[Sb(C₂H₃O₂)₂(OH)(H₂O)](aq), seesaw, singlet, ligand bound by 2 carboxyl O; ligand, in any protonation state: acetate / ωB97M-V/SMD//B3LYP-D4 with no outer waters / IAO charge on Sb: 1.65 e / mean intrinsic atomic orbital charge per acetate ligand: -0.59 e / hydroxide ligand IAO charge: -0.52 e / q_IAO(H2O ligand): 0.06 e / most positive H atomic charge (IAO): 0.421 e